Q: What does GFN1-xTB (tight binding) give for tetragonal GaAl4P5 (space group No. 119)?
A: The elastic modulus C44 is 49.33 GPa, the VRH Poisson's ratio is 0.265, the estimated Vickers hardness (empirical correlation) is 5.726 GPa, the longitudinal acoustic velocity (polycrystalline average) is 6.812 km/s, the aggregate shear-wave velocity V_S is 3.855 km/s and the elastic Debye temperature θ_D is 458.0 K.